Simulation summary

Within hybrid DFT (HSE06), monoclinic (P21/c) ZrO2 where Y and Gd occupy 6.25% and 6.25% of the cation sites and compensating vacancies occupy 3.12% of the O sites (stress-free, Zr28Y2Gd2O62 SQS supercell, one configuration) (remark: not checked against measurements) is found to have an average ion-clamped dielectric constant ε∞ of 4.37.

m-phase HfO2 (P21/c) with a germanium content of 25% of all cations (stress-free, Hf24Ge8O64 SQS supercell, one configuration) was studied in DFT-PBEsol (remark: not checked against measurements; the monoclinic phase is strongly distorted), where its average ion-clamped dielectric constant ε∞ equals 4.93.

P42/nmc Hf0.5Zr0.5O2 containing 6.25 cation% Ge and non-compensating O vacancies on 3.12% of the O sublattice (stress-free, Hf15Zr15Ge2O62 SQS supercell, one configuration) was studied in r²SCAN+rVV10 (remark: not checked against measurements; the cell is held, and may deform if free), where its average ion-clamped dielectric constant ε∞ equals 5.02.

Ga-doped tetragonal (P42/nmc) Hf0.5Zr0.5O2 with Ga on 6.25% of cation sites and compensating vacancies on 1.56% of O sites (εxx = εyy = +1% referred to the polar phase's (111) plane, this phase's own lowest-energy orientation, one SQS realization, Hf15Zr15Ga2O63) was studied in r²SCAN+rVV10 (remark: not checked against measurements; the tetragonal cell is distorted, and is tetragonal only on average), where its average ion-clamped dielectric constant ε∞ equals 4.84.

Within DFT (r2SCAN), tetragonal (P42/nmc) Hf0.5Zr0.5O2 with Al on 6.25% of the cation sites and compensating vacancies on 1.56% of the O sites (clamped to the polar phase's (111) plane at -1% biaxial strain, in its own lowest orientation, one quasi-random Hf15Zr15Al2O63 cell) (remark: not checked against measurements; the tetragonal cell is distorted, and is tetragonal only on average) is found to have an average ion-clamped dielectric constant ε∞ of 4.76.

Within hybrid DFT (HSE06), Er-doped tetragonal (P42/nmc) HfO2 with Er on 12.5% of cation sites and compensating vacancies on 3.12% of O sites (stress-free, Hf28Er4O62 SQS supercell, one configuration) (remark: not checked against measurements; the tetragonal cell is distorted, and is tetragonal only on average) is found to have an average ion-clamped dielectric constant ε∞ of 4.35.

tetragonal (P42/nmc) Hf0.5Zr0.5O2 with Sc on 12.5% of the cation sites and compensating vacancies on 3.12% of the O sites (clamped to the polar phase's (001) plane at 0% biaxial strain, in its own lowest orientation, one quasi-random Hf14Zr14Sc4O62 cell) was studied in r²SCAN+rVV10 (remark: not checked against measurements), where its average ion-clamped dielectric constant ε∞ equals 4.84.

monoclinic (P21/c) Hf0.5Zr0.5O2 with Y on 12.5% of the cation sites, Ce on 6.25% of the cation sites and compensating vacancies on 3.12% of the O sites (stress-free, one quasi-random Hf13Zr13Y4Ce2O62 cell) was studied in DFT (r2SCAN) (remark: not checked against measurements; the monoclinic phase is strongly distorted), where its average ion-clamped dielectric constant ε∞ equals 4.65.

Within DFT (r2SCAN), the tetragonal polymorph of Hf0.5Zr0.5O2 (P42/nmc) with 12.5% of its cation sites taken by Lu and 12.5% by Nb (stress-free, Hf12Zr12Lu4Nb4O64 SQS supercell, one configuration) (remark: not checked against measurements) is found to have an average ion-clamped dielectric constant ε∞ of 4.94.

La-doped tetragonal (P42/nmc) Hf0.5Zr0.5O2 with La on 12.5% of cation sites and compensating vacancies on 3.12% of O sites (εxx = εyy = +2% referred to the polar phase's (001) plane, this phase's own lowest-energy orientation, one SQS realization, Hf14Zr14La4O62) was studied in DFT (LDA) (remark: not checked against measurements; the tetragonal cell is distorted, and is tetragonal only on average), where its average ion-clamped dielectric constant ε∞ equals 5.23.

Within DFT-PBEsol, tetragonal (P42/nmc) HfO2 with Sn on 6.25% of the cation sites and uncompensated vacancies on 1.56% of the O sites (stress-free, one quasi-random Hf30Sn2O63 cell) (remark: not checked against measurements; the tetragonal cell is distorted, and is tetragonal only on average) is found to have an average ion-clamped dielectric constant ε∞ of 5.23.

Within DFT (r2SCAN), t-ZrO2 (space group P42/nmc) with 12.5% Ta on the cation sublattice and 3.12% compensating cation vacancies per cation site (stress-free, Zr27Ta4O64 SQS supercell, one configuration) (remark: not checked against measurements; the tetragonal cell is distorted, and is tetragonal only on average) is found to have an average ion-clamped dielectric constant ε∞ of 5.09.

Al-doped tetragonal (P42/nmc) ZrO2 with Al on 6.25% of cation sites and compensating vacancies on 1.56% of O sites (εxx = εyy = 0% referred to the polar phase's (111) plane, this phase's own lowest-energy orientation, one SQS realization, Zr30Al2O63) was studied in r²SCAN+rVV10 (remark: not checked against measurements), where its average ion-clamped dielectric constant ε∞ equals 4.96.

(La,Al):Hf0.5Zr0.5O2, tetragonal P42/nmc, 6.25% La plus 6.25% Al cation-site substitution with compensating vacancies on 3.12% of O sites (stress-free, Hf14Zr14La2Al2O62 SQS supercell, one configuration) was studied in DFT (LDA) (remark: not checked against measurements; the tetragonal cell is distorted, and is tetragonal only on average), where its average ion-clamped dielectric constant ε∞ equals 5.19.

Within DFT (LDA), tetragonal (P42/nmc) HfO2 with Ti on 6.25% of the cation sites (clamped to the polar phase's (001) plane at -1% biaxial strain, in its own lowest orientation, one quasi-random Hf30Ti2O64 cell) (remark: not checked against measurements; the tetragonal cell is distorted, and is tetragonal only on average) is found to have an average ion-clamped dielectric constant ε∞ of 5.28.

Within DFT (LDA), Mg-doped tetragonal (P42/nmc) HfO2 with Mg on 3.12% of cation sites and compensating vacancies on 1.56% of O sites (εxx = εyy = +1% referred to the polar phase's (111) plane, this phase's own lowest-energy orientation, one SQS realization, Hf31MgO63) (remark: not checked against measurements; the tetragonal cell is distorted, and is tetragonal only on average) is found to have an average ion-clamped dielectric constant ε∞ of 5.09.

Within DFT-PBEsol, polar orthorhombic (Pca21) HfO2 with Ta on 3.12% of the cation sites and N on 1.56% of the anion sites (stress-free, one quasi-random Hf31TaO63N cell) (remark: not checked against measurements) is found to have an average ion-clamped dielectric constant ε∞ of 5.23.

Within hybrid DFT (HSE06), (La,Si):ZrO2, tetragonal P42/nmc, 12.5% La plus 6.25% Si cation-site substitution with compensating vacancies on 3.12% of O sites (stress-free, Zr26La4Si2O62 SQS supercell, one configuration) (remark: not checked against measurements; the tetragonal cell is distorted, and is tetragonal only on average) is found to have an average ion-clamped dielectric constant ε∞ of 4.47.

Cr-doped tetragonal (P42/nmc) Hf0.5Zr0.5O2 with Cr on 6.25% of cation sites and compensating vacancies on 1.56% of O sites (stress-free, Hf15Zr15Cr2O63 SQS supercell, one configuration) was studied in hybrid DFT (HSE06) (remark: not checked against measurements; the tetragonal cell is distorted, and is tetragonal only on average), where its average ion-clamped dielectric constant ε∞ equals 4.54.

Within r²SCAN+rVV10, polar orthorhombic ZrO2 (space group Pca2_1) with 6.25% of the cations replaced by La and 3.12% of the anions replaced by F (stress-free, Zr30La2O62F2 SQS supercell, one configuration) (remark: not checked against measurements) is found to have an average ion-clamped dielectric constant ε∞ of 4.95.

Bi-substituted m-phase Hf0.5Zr0.5O2 (P21/c) with a Bi cation fraction of 18.8% and a compensating O-vacancy fraction of 4.69% (stress-free, Hf13Zr13Bi6O61 SQS supercell, one configuration) was studied in DFT-PBEsol (remark: not checked against measurements), where its average ion-clamped dielectric constant ε∞ equals 5.40.

Within DFT-PBEsol, Si-doped tetragonal Hf0.5Zr0.5O2 (P42/nmc) with 6.25% of the cation sites substituted (εxx = εyy = 0% referred to the polar phase's (001) plane, this phase's own lowest-energy orientation, one SQS realization, Hf15Zr15Si2O64) (remark: not checked against measurements; the tetragonal cell is distorted, and is tetragonal only on average) is found to have an average ion-clamped dielectric constant ε∞ of 5.18.

Hf0.5Zr0.5O2 in the polar orthorhombic Pca2_1 structure with Y replacing 6.25% and Ti replacing 3.12% of the cations, charge-balanced by vacancies on 1.56% of the O sites (stress-free, Zr15Hf14Y2TiO63 SQS supercell, one configuration) was studied in r²SCAN+rVV10 (remark: not checked against measurements), where its average ion-clamped dielectric constant ε∞ equals 4.87.

Within DFT (r2SCAN), m-phase HfO2 with P21/c symmetry (coherent with the (101) plane of the polar phase at 0% biaxial strain, in its own most stable orientation) (remark: not checked against measurements; the monoclinic phase is strongly distorted) is found to have an average ion-clamped dielectric constant ε∞ of 4.49.